r²SCAN run on Sc2TcSi2 (space group P4/mbm) finished: volume per atom = 17 Å³/atom
r²SCAN run on Gd3FeO6 (space group Cmc21) (remark: the magnetic order is undecided) finished: total magnetic moment per atom = 0.9 μ_B/atom